DFT results

* low-density amorphous InGaZnO₄ (5.53 g/cm³), O atom (of those within 4 Å) whose 1s level changes most at an O vacancy holding one H (charge +1): HSE06 ΔSCF on r²SCAN geometries (remark: not checked against measurements; a learned potential made the glass; some sites aren't minima in HSE06; some sites include a lasting rearrangement of the glass) scatter (1σ) of the core-level O 1s binding-energy shift (over 24 sites) 0.54 eV